Calculated properties

1. amorphous In-Ga-Zn-O (In:Ga:Zn = 3:1:2), O atom (bonded to 1 In, 1 Ga and 1 Zn; to 1 In, 1 Ga and 2 Zn without the defect; 2.91 Å from the defect) at an O vacancy holding two H (charge +2; as one H on metal and a hydroxyl; the missing O was bonded to 1 In and 2 Zn; nearest metals Zn at 1.9 Å, Zn at 2.0 Å, In at 2.1 Å, In at 3.3 Å and Ga at 3.4 Å): DFT (r2SCAN) (remark: not checked against measurements; a learned potential made the glass; without the cell's charged background, about 0.2 eV higher per unit of positive charge; with the core hole its sign may differ) ΔE_B(O 1s, initial state) with respect to the pristine-film O average 0.39 eV, O 1s binding energy shift in the initial-state approximation, relative to the same atom without the defect 0.25 eV
2. gaseous MnOF, name: fluorooxomanganese: binary-encounter-Bethe (BEB) theory on G0W0 levels//ωB97X-D3(BJ) (remark: not checked against measurements; spin-contaminated) k_iz (Maxwellian, T_e = 2 eV) 7e-17 m³/s, k_iz (Maxwellian, T_e = 3 eV) 7.4e-16 m³/s, k_iz (Maxwellian, T_e = 5 eV) 5.9e-15 m³/s, k_iz (Maxwellian, T_e = 10 eV) 3.5e-14 m³/s
3. elemental tantalum (Ta) (space group #229), isolated 2.96 nm thick (111) slab, number of atomic layers: 31, T: 300 K, transport axis: [10-1]: PBEsol + non-self-consistent spin-orbit coupling on rescaled r²SCAN geometries (remark: not checked against measurements; functionals differ widely on its moments) ballistic conductance per unit width 29.5 G₀/nm, ballistic conductance per unit area 0.778 ×10¹⁵ S/m², ballistic conductance per area normalized to the bulk value 0.431, conductivity normalised by its bulk value at the same constant τ 0.202
4. amorphous In-Ga-Zn-O (In:Ga:Zn = 4:1:1), O atom (bonded to 4 In; 2.86 Å from the defect) at an O vacancy (charge +2; the missing O was bonded to 2 In and 1 Zn; nearest metals Zn at 1.9 Å, In at 1.9 Å, In at 2.3 Å, In at 3.1 Å and In at 3.2 Å): DFT (r2SCAN) (remark: not checked against measurements; a learned potential made the glass; without the cell's charged background, about 0.2 eV higher per unit of positive charge; with the core hole its sign may differ) ΔE_B(O 1s, initial state) with respect to the pristine-film O average 0.55 eV, O 1s binding energy shift in the initial-state approximation, relative to the same atom without the defect 0.15 eV
5. amorphous In-Ga-Zn oxide (In:Ga:Zn = 3:2:1), O atom (bonded to 2 In and 1 Zn; 2.42 Å from the defect) at an O vacancy holding one H (charge +1; as H on metal; the missing O was bonded to 1 Ga and 3 Zn; nearest metals Ga at 1.8 Å, Zn at 2.1 Å, Zn at 2.4 Å, Zn at 2.5 Å and In at 3.2 Å): DFT (r2SCAN) (remark: such values missed their lab check; a learned potential made the glass) ¹⁷O QCC (C_Q) 4.61 MHz, electric field gradient asymmetry parameter 0.41
6. cyclo[CH2CH2CH2CH2CHCH](ads) → cyclo[CH2CH2CH2CHCHCH](ads) + H(ads) on Si/Ti-terminated TiSi2(131) (C54 structure, axes a < b < c): optB88-vdW//rev-vdW-DF2 (remark: not checked against measurements) ΔE of reaction with adsorbates at infinite separation 0.08 eV
7. TiB2 (space group P6/mmm), Ga migration by the vacancy mechanism, on Ti's site, paired with a vacancy of Ti: DFT (r2SCAN) (remark: not checked against measurements; an upper bound; activation energies built on it missed their lab check) activation energy for migration within the (001) plane 5.17 eV, upper bound on the 3D migration barrier 8.86 eV, peak energy of the highest impurity–vacancy exchange step, measured from the most strongly bound impurity–vacancy pair 0.23 eV
8. elemental silicon (Si), F_i–Au_Si pair, most stable configuration of each charge state: DD-r²SCAN minimum principal component of the elastic dipole tensor, charge state +1, Fermi level at the valence band maximum (positive for expansion) 0.9 eV, intermediate principal value of the force dipole tensor (elastic dipole, positive for dilation of the crystal) in the +1 charge state, E_F at the valence band top 7.7 eV, maximum principal elastic dipole, charge +1, E_F − E_VBM = 0 (positive for expansion) 19.1 eV
9. ordered AlSb0.125As0.875 (space group #216), Re_Al center, site 16e of an ordered alloy, neighbours 3×As and 1×Sb, ⟨d⟩ = 2.49 Å: r²SCAN with HSE06 band edges (remark: spin-orbit coupling matters here, and is left out; less sure for a partly filled d or f shell; a charge may not be stable) (2+/+) level relative to the valence band maximum 0.29 eV, (2+/+) level's depth below the conduction band minimum 1.36 eV
10. S-doped wurtzite Zn0.67Mg0.33O (8.33% anion substitution), fully relaxed, single Zn32Mg16O44S4 SQS, single domain: DFT (LDA) (remark: not checked against measurements) stiffness matrix element C11 201 GPa, stiffness matrix element C12 118 GPa, stiffness matrix element C13 105 GPa, stiffness matrix element C33 200 GPa, stiffness matrix element C44 40 GPa
11. gas-phase formation of Ti(CH3CH2O)Br3 and HBr from TiBr4 and CH3CH2OH by protonolysis: transition-state theory with Eckart tunneling on ωB97M-V//ωB97X-D3(BJ) (remark: this method missed its lab check on rates) log10 k at 100 °C (high-pressure limit, k in cm³ molecule⁻¹ s⁻¹) -16.6, log10 k at 200 °C (high-pressure limit, k in cm³ molecule⁻¹ s⁻¹) -16.1, log10 k at 300 °C (high-pressure limit, k in cm³ molecule⁻¹ s⁻¹) -15.7, log10 k at 400 °C (high-pressure limit, k in cm³ molecule⁻¹ s⁻¹) -15.5
12. SiH2I2 adsorbed on silicon-terminated PtSi(011) (lattice axes b < a < c) with a precoverage of 10.1 F per nm², A = 1.58 nm²: RPBE//rev-vdW-DF2 (remark: the same calculation in rev-vdW-DF2 missed its lab check on clean surfaces; the surface itself rearranges; the layer rearranges into a lower form than its reference; an adsorbed state may be short-lived; it may split as it lands; the layer has a lower arrangement that the search missed; may include a further rebuilding of the surface) adsorption energy E_ads (negative = bound) 0.25 eV
13. indium zinc oxide (amorphous, 1 In per 1 Zn), Zn atom (neighbours O at 1.91, 1.94, 2.16 and 2.26 Å; nearest metal Zn at 2.87 Å; 1.75 Å from the defect) at an O vacancy (charge +2; the missing O was bonded to 3 In and 1 Zn; nearest metals Zn at 1.8 Å, In at 2.5 Å, In at 2.7 Å, In at 2.7 Å and Zn at 3.0 Å): LAK on r²SCAN geometries (remark: such values missed their lab check; a learned potential made the glass; includes a lasting rearrangement of the glass) zinc-67 quadrupolar coupling C_Q 44.8 MHz, electric field gradient asymmetry parameter 0.76
14. the gas-phase protolysis SiHCl2CH3 + HCl → SiHCl3 + CH4: ωB97X-D3(BJ) ΔS_rxn at 298 K and 1 bar -15.2 J/(mol K), reaction zero-point energy change ΔE_ZPE 7.4 kJ/mol
15. first intermediate in the aqueous cleavage of the Ge-Ge bond of Ge(OH)2F-GeH3 (a cluster model of germanium) by OH⁻, 3 further explicit waters, etchant at 1 mol/L, associative path; at this point: adduct: B3LYP-D4/C-PCM Ge(central)–Ge(leaving) bond length 2.438 Å
16. single W adatom on Mo(110) with Au in a quarter of its top layer: r²SCAN+rVV10 (remark: the adatom is metastable, as it's lower once it enters or rearranges the surface; the added element's arrangement is assumed) nearest-neighbor Mo distance at the lowest-energy site 2.37 Å, adatom z coordinate at its ground-state site, with the clean surface's topmost atom at z = 0 1.41 Å, Bader partial charge at the energetically preferred site 0.01 e, size of the adatom's Hirshfeld spin moment at its lowest-energy binding site 0.00 μ_B
17. baddeleyite-type hafnium(IV) oxide, S_O–Lu_Hf pair, charge -1, on the O site with 3 Hf at 2.04 to 2.14 Å, atom: Hf with 6 O at 2.05 to 2.28 Å and 1 S at 2.37 Å, 2.4 Å from the defect: HSE06 ΔSCF on r²SCAN geometries (remark: such values missed their lab check, which had only other elements; the frozen core may make Hf's shifts 10 to 20% too large) Hf 4f core-level shift (CLS) referenced to the ideal bulk crystal -0.48 eV
18. aqueous cleavage of the Si-C bond of SiF3-CH=CH2 (a cluster model of a low-k film, as made or after a plasma) by acid hydrolysis with H3O⁺, microsolvated by 3 extra waters, 1 mol/L etchant, associative route, not the most favorable path found: DLPNO-CCSD(T)/CBS//B3LYP-D4 plus ωB97M-V/SMD solvation (remark: this method missed its lab check; probably too high, as the hydronium must stay beside the bond) activation free energy at 25 °C (largest rise from the reactants or any earlier minimum) 167.6 kJ/mol
19. rutile SnO2 (space group P42/mnm), Ga on Sn's site next to Sb on Sn's site, charge +1, spin 1/2, about Cs symmetry, nucleus: O with 1 Ga at 1.99 Å and 2 Sn at 2.07 Å, 2.8 Å from the atom with the most spin, mean of 2 alike: hybrid DFT (HSE06) ¹⁷O principal hyperfine coupling constant (smallest in magnitude) 1.29 MHz, principal component of A(¹⁷O) with the second-largest magnitude 1.39 MHz, ¹⁷O A-tensor eigenvalue of largest magnitude -12.8 MHz, core correction A_1c to the ¹⁷O Fermi-contact hyperfine coupling 3.72 MHz
20. gas-phase dissociative ionization e⁻ + Ti(NMe2)3(OSiH3) → Ti(NMe2)2(OSiH3) + NMe2⁺ (rearranged) + 2 e⁻: PBE0-D3(BJ)//ωB97X-D3(BJ) (remark: not checked against measurements) 0 K thermochemical threshold energy 9.09 eV
21. interstitial F at the Σ3 (111)[1-10] symmetric tilt grain boundary in CsCl-type IrAl, one solute atom per 0.62 nm²: RPBE (remark: not checked against measurements; the fracture surfaces are metastable) Rice-Wang ΔW_sep per solute, most favorable free-surface site on either side of the fracture (< 0 embrittling) -2.23 eV
22. NH2/H-terminated AlN(10-10) (one NH2 on each surface Al, one H on each surface N), band of the symmetric N-H stretch of hydrogen-bonded NH2 bonded to Al (one mode per cell) at the reacting site before the step N-H* + N-Hf(NH2)3* → (N)2Hf(NH2)2* + NH3 (earlier: HfCl4 binds at N-H and loses Cl as HCl, then NH3 replaces the grafted group's Cl with NH2, releasing HCl (three times)), simulation cell of 0.9 nm²: r²SCAN+rVV10 (remark: rough for a hydrogen-bonded group) fundamental frequency in the Morse oscillator model 3248 cm^-1
23. CHCCHCC/Ir(100) adsorption system: optB88-vdW//rev-vdW-DF2 (remark: the same calculation in rev-vdW-DF2 missed its lab check) E_form using CH4 gas and H2 gas as references 5.26 eV
24. SiH3Cl adsorbed on the Ni/Si-terminated (111) surface of NiSi precovered with 1.3 iPr-amd per nm², 1.54 nm² cell, iPr-amd: N,N'-diisopropylacetamidinate: RPBE//rev-vdW-DF2 (remark: the same calculation in rev-vdW-DF2 missed its lab check on clean surfaces; an adsorbed state may be short-lived; the clean surface's cell may differ in width) adsorption energy penalty vs. the clean surface (positive = weaker binding) -0.03 eV
25. H3PO4-assisted Si-O hydrolysis step in aqueous etching of SiO2 (modeled by the Si(OSiH3)(OH)2-OH cluster), 3 added explicit waters, c(etchant) = 1 mol/L, along the associative path: r²SCAN-D4/SMD//B3LYP-D4 (remark: this method missed its lab check) ΔG(separated reactants → reactant complex) at 25 °C 9.2 kJ/mol, ΔG_IM relative to the sum of the isolated reactants (adduct intermediate, T = 25 °C) 71.5 kJ/mol, Gibbs free energy of the product complex relative to the separated reactants at 25 °C 13.3 kJ/mol
26. Zn2SnO4 (space group P4122), K on Sn's site: DD-RSH-CAM (remark: the host's gap may be too wide) (2-/3-) level relative to the valence band maximum 3.53 eV, (2-/3-) level's depth below the conduction band minimum 1.25 eV
27. amorphous HfO2 on amorphous InGaZn4O7, O atom (bonded to 3 Zn at 1.98 to 2.01 Å and 1 In at 2.22 Å; 3.4 Å from the defect's centre; 3.3 Å into the amorphous InGaZn4O7 from the interface) at an O vacancy with added N (charge -1; 0.9 Å into the amorphous InGaZn4O7 from the interface) in a stack: hybrid DFT (HSE06) (remark: one small model of the interface) ground-state IAO charge of O -1.24 e
28. the aqueous cleavage of the Sn-O bond of Sn(OH)-OSnOH (a cluster model of SnO) by H3PO4, 3 further explicit waters, etchant at 1 mol/L, a path on which the metal first binds the new group: PBE0-D3(BJ)/SMD//B3LYP-D4 (remark: this method missed its lab check; includes the metal's uptake of water; the metal may hold too few waters; forms with a further bridge, which can be much lower, were left out) ΔG(separated reactants → reactant complex) at 25 °C -106.2 kJ/mol, first transition-state free energy referenced to the reactants at infinite separation (tin–oxygen bond formation, 25 °C) -94.1 kJ/mol, Gibbs energy with respect to the infinitely separated reactants of the intermediate with the bond intact and a new group other than water coordinated to the metal at 25 °C -121.2 kJ/mol, Gibbs free energy of the product complex relative to the separated reactants at 25 °C -103.0 kJ/mol
29. amorphous In-Ga oxide (In:Ga = 1:1), Ga atom (bonded to 4 O; 2.84 Å from the defect) at interstitial H (charge +1; as a hydroxyl; nearest metals Ga at 2.3 Å, Ga at 2.4 Å, Ga at 2.7 Å, Ga at 2.8 Å and In at 2.9 Å): DFT (r2SCAN) (remark: such values missed their lab check; a learned potential made the glass) gallium-71 quadrupolar coupling C_Q 21.4 MHz, electric field gradient asymmetry parameter 0.05
30. SiO2 on polar-face GaN, N atom (bonded to 1 Si at 1.70 Å and 3 Ga at 2.03 to 2.08 Å; bonded to the added Si; 1.3 Å into the GaN from the interface at the Ga face (0001) of GaN) at a Ga dangling bond (backed by three N) with Si in place of the Ga (charge +2; 1.3 Å into the GaN from the interface at the Ga face (0001) of GaN) in a stack: hybrid DFT (HSE06) (remark: one small model of the interface) ground-state IAO charge of N -0.92 e
31. ferroelectric lithium metatantalate (space group #161), Sn_Ta center: r²SCAN with HSE06 band edges (remark: a further charge may be stable; this method missed its lab check) maximum stable charge state, q_max 1 e
32. β-Si3N4(0001) (6.0 NH2/nm², 6.0 NH/nm²), C atom (in a molecule with no bond to the surface; bonded to 3 C and Ru; one of 2 alike) of intact adsorbed Ru(EtCp)2, surface concentration Γ = 0.67 nm⁻²: PBEsol ΔSCF on r²SCAN+rVV10 geometries (remark: its lab check passed, but had no case like this) C 1s BE (vs. E_vac of the adsorbate-free surface, one-point calibration to experiment) 289.24 eV